Simulation summary

N_O with added H near the a-HfO<sub>2</sub>/a-In<sub>2</sub>O<sub>3</sub> interface, 0.6 Å from interface 1 on the amorphous In<sub>2</sub>O<sub>3</sub> side by HSE06 (remark: one site in one model; a metastable level; the glass itself may hold the carrier; the passivant doesn't stay bonded at the defect; includes a wider rearrangement of the stack; its depth differs with its charge; this method missed its lab check) => transition level above valence band of amorphous In2O3 (+2/+1) 1.97 eV